r2SCAN meta-GGA run on BaPtIn (P2₁3, no. 198) finished: 400–700 nm absorption cross section per volume of a sphere in water in the small-particle limit = 20 μm²/μm³, 700–1350 nm absorption cross section per volume of a sphere in water in the small-particle limit = 9.3 μm²/μm³
r2SCAN+SOC run on Cs3YBi2S6 (C2/m) finished: r2SCAN Eg w/ SOC = 1.78 eV